Calculated properties

According to harmonic transition-state theory on optB88-vdW//rev-vdW-DF2, the reaction CCHCHCCHC* → CCHCHC* + CHC* on Ru(0001) (remark: the same calculation in rev-vdW-DF2 missed its lab check on barriers) has a log10 of the forward rate constant in s⁻¹ (200 °C) of 1.7, a log10 of the forward rate constant in s⁻¹ (300 °C) of 3.8, a log10 of the forward rate constant in s⁻¹ (400 °C) of 5.3 and a log10 of the backward rate constant in s⁻¹ (300 °C, per site at unit coverages) of 2.9.